Vacancy-mediated migration of Cd in NbN (niobium mononitride) (No. 187) (N-substitutional, in a pair with V_N, rich limits at Δμ_i = 0 or zero vacancy formation energy, whichever is reached first, without other compounds) was studied in optB86b-vdW on r2SCAN geometries (remark: the same calculation in r2SCAN missed its lab check; an upper bound; a structure wasn't relaxed in its final electronic state; diffusion in real samples may be far faster), where its E_a for diffusion, equilibrium c_v, Nb-rich equals 4.03 eV and its E_a for diffusion, equilibrium c_v, N-rich equals 6.70 eV.